Computed values

With r²SCAN, we obtain for the (0001) face of Yb$_3$AuIn$_3$Ge$_2$ (P$\bar{6}$2m) (In$_3$Ge$_2$-terminated, with Yb$_3$Au beneath) a work function of 4.65 eV.
With r²SCAN, we obtain for the (110) face of TiRuGe (Ima2) (RuGe-terminated, with Ge beneath) a work function of 4.41 eV.
Calculations on the (001) face of Pt$_2$HfSi (Cmcm) (Pt-terminated, with Pt beneath) with r²SCAN yield a work function of 4.67 eV.
Calculations on the (100) face of Co$_5$B$_{16}$ (Pmma) (terminated by half a plane of B, with B beneath) with r²SCAN yield a work function of 5.37 eV.
Calculations on the (100) surface of V2CuAl (P21/m) (ending in VCu over VAl) with r²SCAN yield a work function of 4.50 eV.
With r²SCAN, we obtain for the (021) face of Ti$_3$AlC (Cmcm) (terminated by half a plane of Ti, with C beneath) a work function of 3.36 eV.
With r²SCAN, we obtain for the (001) face of Y$_2$MgFeC (P4/mmm) (MgFe-terminated, with Y$_2$C beneath) a work function of 3.61 eV.
With r²SCAN, we obtain for the (110) surface of Pu2Pt2In (P4/mbm) (ending in 2 In over Pu) a work function of 3.95 eV.